Crystal  Case  Functional  Electron affinity χ [eV]
YScInN3  (010)-cut slab, about 7 Å thick (on the ordered crystal's own axes), with Ga for the outermost Y  DFT (PBE)  4.3